DFT results

[HSE] Mg4AlSn in No. 123: E_form = -0.04 eV/atom
[r²SCAN] AgSeO4 in No. 2, lattice parameters set to AgSO4 values: lowest optical-branch frequency at the BZ center (negative for an imaginary mode) = 64.74 cm^-1
[SOGGA] MgGa2Te4 in No. 82 (remark: doubtful): m_e* = 0.15 m₀
[r²SCAN+D3(BJ)] Na2TiO3 in C2/c: ε(0) = 9.1
[GGA-PBEsol] W2Ta2Si7Ge in I4mm: elastic stiffness c33 = 479.0 GPa, elastic stiffness c44 = 205.9 GPa, VRH Poisson's ratio = 0.172, longitudinal sound speed in the polycrystalline material = 6.680 km s⁻¹, v_t (polycrystal) = 4.202 km s⁻¹, Debye temperature from elastic constants = 571.0 K
[r²SCAN] Cs3TlF4 in R3m, -2% biaxial strain in the (0001) plane (remark: without LO-TO splitting): highest-frequency Γ mode without LO–TO splitting = 214 cm^-1
[GGA-PBEsol] PdRuF6 in No. 148, (0001)-plane biaxial strain: -0.5% (remark: doubtful: two programs disagree under PBEsol): total magnetic moment per atom = 0.00 μB per atom
[PET-OMat-S (machine-learned potential)] LaFe2In2B in No. 123: Voigt–Reuss–Hill shear modulus = 66.01 GPa, aggregate Young's modulus Y (VRH) = 158.8 GPa, elastic stiffness c11 = 191.6 GPa, elastic stiffness c12 = 30.39 GPa, elastic stiffness c13 = 52.94 GPa, elastic stiffness c33 = 148.2 GPa
[LDA] La3YSc4Sb4 in No. 107 (remark: doubtful: it includes the strain energy of another functional's geometry): E_form = -0.92 eV/atom
[GGA-PBEsol] Mn2Al2Ge in No. 164: total magnetic moment per atom = 0.69 μB per atom
[SevenNet-0 (machine-learned potential)] Co9Al2Ga in No. 71: E_form = -0.22 eV/atom
[WC] ReB2 in R-3m: N(E) within ~0.2 eV of E_F = 0.287 states/eV per atom
[HSE06+D3] Bi2OS2 in No. 129, +3% equibiaxial strain in (001), other strain components zero: lowest optical-branch frequency at the BZ center (negative for an imaginary mode) = -116.7 cm^-1
[GGA-PBEsol] Na4ZnSb2 in R-3m: directionally averaged hole effective mass (harmonic mean) = 0.545 m₀, Voigt–Reuss–Hill shear modulus = 6.95 GPa, aggregate Young's modulus Y (VRH) = 18.45 GPa, elastic stiffness c11 = 35.53 GPa, elastic stiffness c12 = 8.18 GPa
[HSE12s] Gd3GaO in Pm-3m (remark: not the ground state): total magnetic moment per atom = 4.51 μB per atom
[r²SCAN] CuAl4 in No. 166: (ρλ)_c = 8.027 10⁻¹⁶ Ω m²